compound  symmetry  theory  closest Au–Cd contact distance [Å]
B2 CdAu  No. 221  DFT (r2SCAN)  2.90